Within HSE06 + spin-orbit coupling, HgSnS in Cmcm is found to have an intrinsic carrier concentration n_i at T = 300 K of 1.2e+20 per cm³, an intrinsic carrier concentration n_i at T = 600 K of 1.4e+20 per cm³ and an intrinsic carrier concentration n_i at T = 900 K of 1.8e+20 per cm³.